Calculated properties

SrPbGeSe4 (Ama2); hybrid DFT (HSE06) (remark: doubtful: it includes the strain energy of another functional's geometry); energy of mixing from Sr2GeSe4 and Pb2GeSe4 in the Ama2 structure: -14.59 meV/atom